Simulation summary

Calculations on Ag substituting for Zn (site 5 of 5) in Mg2Zn5O7 (R3m) (1 in 15) with AM05 (remark: doubtful: it includes the strain energy of another functional's geometry) yield a substitutional energy of 3.82 eV.
Calculations on the Br_Te defect (next to 3 Sb) in rhombohedral InSbSTe2 (#160) (sublattice concentration 1/14) with DFT (LDA) (remark: doubtful: it includes the strain energy of another functional's geometry) yield a substitutional energy of -0.63 eV.